Within harmonic transition-state theory on RPBE//rev-vdW-DF2, the reaction HCOOH* → HCO* + OH* on Rh(211) precovered with 2.8 CH2CHCH2 per nm² (1.07 nm² cell) (remark: an adsorbed state may be short-lived; the layer rearranges into a higher form than its reference, and a lower one may exist) is found to have a common logarithm of the rate constant of the back reaction in s⁻¹ per site, at 300 °C and unit coverages of 5.4.

Within harmonic transition-state theory on rev-vdW-DF2, the Langmuir–Hinshelwood step cyclo[CH(O)CHCHCHCHCH](a) + O(a) → cyclo[CCHCHCH(O)CHCH](a) + OH(a) over Ir(100) (remark: this method missed its lab check on barriers; the barrier may be too low, as DFT didn't follow the whole path) is found to have a common logarithm of the rate constant of the back reaction in s⁻¹ per site, at 300 °C and unit coverages of 2.9.